First-principles data

Ca$_{2}$Ge$_{2}$Te$_{3}$Se (space group Pm, #6) by rev-vdW-DF2 -> electron band mass 0.20 m0